We ran r2SCAN on intermetallic LaTi₂Mn₃ in P4/mmm, #123 (remark: doubtful) and found that its formation energy from the elements is -0.04 eV/atom.
When Nb₂N (diniobium nitride) in P6₃/mmc, #194 is calculated with HSE06, the formation energy from the elements is -0.73 eV/atom. As measured, Nb2N (phase not stated) has a formation enthalpy of -248.6 kJ/mol (298 K).